r2SCAN ΔSCF on r2SCAN+rVV10 geometries run on adsorbate-free Rh (111) facet, surface Rh atom (bonded to 12 Rh; 2.2 Å below the surface's top heavy atom; one of 16 alike) finished: core-level Rh 3d5/2 binding energy (from the Fermi level, calibrated to one measured line) = 307.41 eV, core-level Rh 3d5/2 binding-energy shift (relative to the substrate's own line) = 0.19 eV, initial-state part of the Rh 3d5/2 shift (relative to the substrate's own line) = 0.15 eV, final-state (screening) part of the Rh 3d5/2 shift (relative to the substrate's own line) = 0.04 eV